Computed values

Within MACE-MPA-0 (machine-learned potential), LaScO [P4/nmm] is found to have a lowest zone-center optical phonon frequency (negative if imaginary) of 41.28 cm-1. Ga7AlTe2Se6 [P3m1] was studied in PET-MAD-S 1.6+D3(BJ) (machine-learned potential), where its lowest zone-center optical phonon frequency (negative if imaginary) equals 12.54 cm-1. Ba4Au2BiP [Pmmm] was studied in r²SCAN, where its lowest zone-center optical phonon frequency (negative if imaginary) equals 34.07 cm-1. FeCuNi5 [Imm2] was studied in EAM (force field), where its lowest zone-center optical phonon frequency (negative if imaginary) equals 72.78 cm-1. Ag3Cu3Al [R3m] was studied in SevenNet-l3i5 (machine-learned potential), where its lowest zone-center optical phonon frequency (negative if imaginary) equals 37.60 cm-1. TiS2O6 [P-3m1] was studied in SevenNet-l3i5+D3(BJ) (machine-learned potential), where its lowest zone-center optical phonon frequency (negative if imaginary) equals -74.12 cm-1. C4H2N2O4 [P21/c] was studied in r2SCAN+D3(BJ), where its lowest zone-center optical phonon frequency (negative if imaginary) equals 87.83 cm-1. Co2Pd3Ni2 [R3m] was studied in SevenNet-l3i5 (machine-learned potential), where its lowest zone-center optical phonon frequency (negative if imaginary) equals 46.48 cm-1. Within PBEsol, CsLaOTe [R3m] is found to have a lowest zone-center optical phonon frequency (negative if imaginary) of 45.52 cm-1. Within PET-OMAD-S (machine-learned potential), Pd5Sn [Pmmn] is found to have a lowest zone-center optical phonon frequency (negative if imaginary) of 53.95 cm-1. Within SevenNet-0 (machine-learned potential), Ni2Fe2Co3 [R3m] is found to have a lowest zone-center optical phonon frequency (negative if imaginary) of 41.46 cm-1. C8H4Cl2N2 [C2/c] (pressurized to 4 GPa) was studied in rVV10, where its lowest zone-center optical phonon frequency (negative if imaginary) equals 58.75 cm-1. Within PBEsol, Al4NPAs2 [P-4m2] is found to have a lowest zone-center optical phonon frequency (negative if imaginary) of 82.86 cm-1, an onset energy of strong light absorption (abs. coeff. 10/μm) of 2.303 eV, an optical reflectance for 589 nm light of 31.68 %, a real refractive index (589 nm) of 3.528, an optical extinction coefficient at a wavelength of 589 nm of 0.394 and a real refractive index (193 nm) of 1.615. Ni12AlAs3 [P4/mmm] was studied in SevenNet-0 (machine-learned potential), where its lowest zone-center optical phonon frequency (negative if imaginary) equals -32.82 cm-1. Ta3Nb2Al6 [Cmmm] was studied in PET-OMAD-S (machine-learned potential), where its lowest zone-center optical phonon frequency (negative if imaginary) equals -44.44 cm-1. Within r2SCAN+D3(BJ), C38H40Cl6N6O2S2 [P-1] (pressurized to 1 GPa) is found to have a lowest zone-center optical phonon frequency (negative if imaginary) of 34.71 cm-1. Within SevenNet-l3i5 (machine-learned potential), VNi7 [I4/mmm] is found to have a lowest zone-center optical phonon frequency (negative if imaginary) of 140.4 cm-1. Cd6SnSiNF [F-43m] was studied in HISS, where its lowest zone-center optical phonon frequency (negative if imaginary) equals -89.14 cm-1. Na2AgTlF6 [R3] was studied in PET-MAD-S 1.6 (machine-learned potential), where its lowest zone-center optical phonon frequency (negative if imaginary) equals 67.49 cm-1. Within PBEsol, Ni3In [I4/mmm] is found to have a lowest zone-center optical phonon frequency (negative if imaginary) of 150.6 cm-1. AgAlSTe [I212121] was studied in PET-OMat-S (machine-learned potential), where its lowest zone-center optical phonon frequency (negative if imaginary) equals 18.40 cm-1. Within PBEsol, PbSrSc4O8 [P-31m] is found to have a lowest zone-center optical phonon frequency (negative if imaginary) of -109.8 cm-1. Within GFN1-xTB (tight binding), Ti3MoN4 [R-3m] is found to have a lowest zone-center optical phonon frequency (negative if imaginary) of -158.3 cm-1. Within PET-MAD-S 1.6 (machine-learned potential), BeHgGe2N4 [C222] is found to have a lowest zone-center optical phonon frequency (negative if imaginary) of -75.82 cm-1.